Simulation summary

crystal & space group & system & method & remark & result \\
\hline
Mn3Si4(0 0 1) & I4/mmm, #139 & 9.2 Å film & hybrid DFT (HSE06) & - & WF 4.06 eV \\
Hf5S8Se2 & P3m1, #156 & neutral S vacancy defect (site 2 of 8), 45-atom cell, from the pure elements & MACE-MPA-0+D3(BJ) (machine-learned potential) & - & defect formation energy 3.65 eV \\
La2Ag2O5(1 0 0) & C2/m, #12 & 6.1 Å film & hybrid DFT (HSE06) & doubtful & WF 4.88 eV \\
MgAu2O4 & C2/c, #15 & neutral Au vacancy defect, 28-atom cell & optB88-vdW & doubtful & calculated largest energy gap near the Fermi level 0.894 eV \\
Sn2SiGe3 & Pmm2, #25 & N on the Ge site (next to 2 Ge and 2 Si), 1 in 12 & hybrid DFT (HSE06) & doubtful: it includes the strain energy of another functional's geometry & substitution energy 2.22 eV \\
In4Al4As5Sb3 & Cm & neutral Sb-on-In antisite (site 3 of 4), 32-atom cell, from the pure elements & hybrid DFT (HSE06) & doubtful: it includes the strain energy of another functional's geometry & defect formation energy 2.13 eV \\
SnSi7GeC & Cm, #8 & - & BLYP & doubtful: it includes the strain energy of another functional's geometry & E_mix (ref. SnSi8C and SnGe8C, both Cm) -4.608 meV per atom \\
Mn2Ga & Fmmm, #69 & - & optPBE-vdW & - & D(E) averaged from about 0.4 eV below to about 0.4 eV above EF 1.052 states/eV per atom; spin polarization P close to the Fermi level -36.35 %; largest single-site spin moment (m_max) 3.293 Bohr magnetons \\
CsRb2YI6 & R3, #146 & neutral Cs on the Rb site (site 2 of 2), 30-atom cell, from the pure elements & DFT (PBEsol) & - & defect formation energy -0.17 eV \\
HfTaNb & I4mm & (100) surface, 8.4 Å film & hybrid DFT (HSE06) & - & D(E) averaged from about 0.2 eV below to about 0.2 eV above EF 0.863 states/eV per atom \\
CaAuZn2Ge & I4mm, #107 & - & DFT (PBEsol) & - & D(E) averaged from about 0.4 eV below to about 0.4 eV above EF 0.334 states/eV per atom \\
Ba2ZnNAs(0 1 0) & P21/m, #11 & 4.1 Å film & hybrid DFT (HSE06) & - & ionization energy 2.59 eV \\